Simulation summary

monoclinic In5GaSb6 (Cm, no. 8), arsenic replacing antimony (site 4 of 6), 1 in 18 / PET-OMAD-S+D3(BJ) (machine-learned potential) / substitution energy -0.3 eV
Sc3Rh2Al (P4/mmm), (110) surface, 9.1 Å film / HISS+SOC (remark: doubtful: it includes the strain energy of another functional's geometry) / surface energy 1.7 J/m²
triclinic SbAlTe3(001) surface (P-1, no. 2), 21.5 Å film / LDA / electron affinity 4.0 eV
tetragonal TiNbCo5Al (P4/mmm, no. 123), neutral aluminum on the cobalt site (next to 8 Co and 4 Nb), 32-atom cell / r²SCAN / mean outward shift of the defect site's first shell of neighbours 0.045 Å / largest shift of a host atom 0.152 Å